Simulation summary

HSE06 hybrid DFT run on wurtzite AlN, pair made of a C-on-N substitution and a B-on-Al substitution, charge +2, spin 1/2, about Cs symmetry, nucleus: Al with 4 N at 1.88 to 1.93 Å, 4.97 Å from the atom with the most spin, mean of 2 alike (remark: the isotropic part lacks core polarization) finished: smallest-magnitude principal component of A(²⁷Al) = 3.81 MHz, principal ²⁷Al hyperfine coupling of second-largest magnitude = 3.96 MHz, principal ²⁷Al hyperfine coupling of largest magnitude = 5.59 MHz
HSE06 hybrid DFT run on α-Al2O3 [R-3c], Hg on Al's site, charge 0, spin 1/2, about C1 symmetry, nucleus: Al with 6 O at 1.84 to 1.97 Å, 1.89 Å from the atom with the most spin (remark: the isotropic part lacks core polarization) finished: smallest-magnitude principal component of A(²⁷Al) = -6.50 MHz, principal ²⁷Al hyperfine coupling of second-largest magnitude = -7.28 MHz, principal ²⁷Al hyperfine coupling of largest magnitude = -7.85 MHz